Calculated properties

* Hf<sub>2</sub>Mn<sub>4</sub>Al<sub>3</sub> (P-3m1, No. 164), magnetic moments reversed on every other (11-20) plane: MS-B86bl (remark: doubtful: it includes the strain energy of another functional's geometry) energy relative to the ferromagnetic start 28.29 meV per Mn atom
* Pd<sub>8</sub>Mn (I4/mmm, No. 139), magnetic moments reversed on every other (110) plane: DFT (PBEsol) (remark: doubtful: the k-mesh, or the interpolation on it, may be too coarse) energy relative to the ferromagnetic start -10.41 meV per Mn atom
* Sc<sub>2</sub>Mn<sub>2</sub>CSi<sub>2</sub> (C2/m, No. 12), spin-paired calculation: rMS-RPBEl (remark: doubtful: it includes the strain energy of another functional's geometry) energy relative to the ferromagnetic start 156.9 meV per Mn atom
* MnGe<sub>4</sub>S<sub>5</sub> (I4, No. 79), spin-paired calculation: DFT (r2SCAN) (remark: doubtful: it includes the strain energy of another functional's geometry) energy relative to the ferromagnetic start 2747 meV per Mn atom
* MnPd<sub>2</sub>Al<sub>4</sub> (R-3m, No. 166), magnetic moments reversed on every other (0001) plane: DFT (r2SCAN) (remark: doubtful: it includes the strain energy of another functional's geometry) energy relative to the ferromagnetic start -46.96 meV per Mn atom
* Mg2MnCl6 (C2/m), no spin: rev-vdW-DF2 energy relative to the ferromagnetic start 1919 meV per Mn atom
* Mn<sub>2</sub>HfTeO<sub>8</sub> (Cmmm, No. 65), magnetic moments reversed on every other (001) plane: hybrid DFT (HSE06) (remark: doubtful: it includes the strain energy of another functional's geometry) energy relative to the ferromagnetic start -1047 meV per Mn atom
* Mg<sub>2</sub>MnIBr<sub>5</sub> (Cm, No. 8), spin-paired calculation: DFT (r2SCAN) (remark: doubtful: it includes the strain energy of another functional's geometry) energy relative to the ferromagnetic start 3462 meV per Mn atom
* MnAl<sub>2</sub>Ge (Cmcm, No. 63), spin-paired calculation: DFT (PBEsol) energy relative to the ferromagnetic start 2.04 meV per Mn atom
* Mn<sub>2</sub>B<sub>3</sub> (Cmcm, No. 63), magnetic moments reversed on every other (001) plane: hybrid DFT (HSE06) (remark: doubtful: it includes the strain energy of another functional's geometry) energy relative to the ferromagnetic start 155.7 meV per Mn atom
* MnGeSe4 (P2/m), spins alternating (100) planes: DFT (LDA) (remark: doubtful: it includes the strain energy of another functional's geometry) energy relative to the ferromagnetic start -18.85 meV per Mn atom
* Sr<sub>2</sub>MnGe<sub>2</sub>OS<sub>6</sub> (P-42<sub>1</sub>m, No. 113), spin-paired calculation: AM05 (remark: doubtful: it includes the strain energy of another functional's geometry) energy relative to the ferromagnetic start 1725 meV per Mn atom
* MgMnSn (P4/nmm, No. 129), magnetic moments reversed on every other (110) plane: DFT (r2SCAN) (remark: doubtful: it includes the strain energy of another functional's geometry) energy relative to the ferromagnetic start -78.78 meV per Mn atom
* MnGeTe3 (R-3), no spin: DFT (LDA) (remark: doubtful: it includes the strain energy of another functional's geometry) energy relative to the ferromagnetic start 235.9 meV per Mn atom
* TaMn<sub>2</sub>In (P4/mmm, No. 123), spin-paired calculation: RPA@PBEsol (remark: doubtful: it includes the strain energy of another functional's geometry) energy relative to the ferromagnetic start 126.8 meV per Mn atom
* ScMn2Ga5 (I4/mmm), spins alternating (101) planes: DFT (r2SCAN) (remark: doubtful: it includes the strain energy of another functional's geometry) energy relative to the ferromagnetic start 206.5 meV per Mn atom